[r2SCAN+rVV10] FeNb2S4 (space group P-3m1): exfoliation energy = 27.7 meV/Å², exfoliation energy = 38 meV/atom, layer states at Fermi level = 0.33 per eV per atom, layer work function = 6.02 eV, layer net moment = 3.39 μB per formula unit
[r2SCAN+rVV10] lead diiodide (space group P3m1): exfoliation energy = 11.4 meV/Å², exfoliation energy = 68 meV/atom, layer ionisation energy = 6.62 eV
[r2SCAN+rVV10] diphosphorus trioxide (space group P21), layer: kind 1 of 2: exfoliation energy = 14.8 meV/Å², exfoliation energy = 52 meV/atom, exfoliation energy without relaxing the layer = 17.8 meV/Å², layer ionisation energy = 6.58 eV
[r2SCAN+rVV10] gold monoselenide (space group C2/m): exfoliation energy = 26.4 meV/Å², exfoliation energy = 154 meV/atom, layer ionisation energy = 5.98 eV
[r2SCAN+rVV10] Ba2NiGa (space group R3m): exfoliation energy = 35.7 meV/Å², exfoliation energy = 145 meV/atom, layer states at Fermi level = 0.93 per eV per atom, layer work function = 2.62 eV, layer thickness between outermost nuclei = 4.11 Å
[r2SCAN+U+rVV10] Mn(OH)Cl (space group Pnma): exfoliation energy = 26.8 meV/Å², exfoliation energy = 71 meV/atom, layer ionisation energy = 5.72 eV, layer electron affinity = 1.77 eV
[r2SCAN+rVV10] TiTaSe (space group P4/nmm): exfoliation energy = 30.9 meV/Å², exfoliation energy = 58 meV/atom, layer states at Fermi level = 0.52 per eV per atom, layer work function = 4.34 eV, layer thickness between outermost nuclei = 7.04 Å
[r2SCAN+rVV10] Pu2TeCl2 (space group R-3m): exfoliation energy = 14.3 meV/Å², exfoliation energy = 45 meV/atom, exfoliation energy from a better stacking = 18.5 meV/Å², layer work function = 3.42 eV, layer thickness between outermost nuclei = 6.77 Å